First-principles data

At the PBEsol level, MnKCsH₆ in F4̄3m, cubic shows a largest on-site spin moment of 3.061 μB. At the PBE level, ZnMgSiO₄ in C2/m, monoclinic shows a ΔE_f of -2.34 eV/atom.